Calculations on Pb2ZrTiO6 [P4mm] with GGA-PBE yield an E_form of -2.5 eV per atom.
Calculations on MoO2 [Fm-3m] with DFT-LDA (remark: doubtful: it includes the strain energy of another functional's geometry) yield an E_form of -2.1 eV per atom. Measurements on MoO2 (monoclinic, P21/c) find a formation enthalpy of -590 kJ/mol (298 K).
Calculations on KAgZrS3 [Cmcm] with PET-OMAD-S+D3(BJ) (machine-learned potential) yield an E_form of -1.3 eV per atom.
With optB88-vdW, we obtain for TiSnS4 [P-6m2] an E_form of -0.8 eV per atom.
Calculations on Nb5Mn5Si6 [P31m] with r2SCAN meta-GGA (remark: doubtful) yield an E_form of -0.4 eV per atom.
Calculations on 4H-SiC [P63mc] (started as P63mc (form 1)) with GGA-PBEsol yield an E_form of -0.3 eV per atom. Experimentally, it has a formation enthalpy of -66.6 kJ/mol (4H).
With GGA-PBEsol, we obtain for LaPd [Cmcm] an E_form of -0.8 eV per atom. Measurements on it find a formation enthalpy of -0.79 eV/atom (298 K, high temperature calorimetry).
With DFT-LDA, we obtain for In3Ga2Sb5 [R3m] an E_form of -0.1 eV per atom.
Calculations on In2CO [P3m1] with DFT-LDA (remark: doubtful: it includes the strain energy of another functional's geometry) yield an E_form of -0.1 eV per atom.
With revPBE, we obtain for W4Cu3 [Fmm2] (remark: doubtful: it includes the strain energy of another functional's geometry) an E_form of 0.3 eV per atom.
Calculations on ferruccite (NaBF4) with r²SCAN+D3(BJ) (remark: doubtful: it includes the strain energy of another functional's geometry) yield an E_form of -3.2 eV per atom. Experiment gives it a formation enthalpy of -1844.7 kJ/mol, or -3.1865 eV/atom (298 K).
With GGA-PBEsol, we obtain for CuZn5O6 [P3m1] an E_form of -1.4 eV per atom.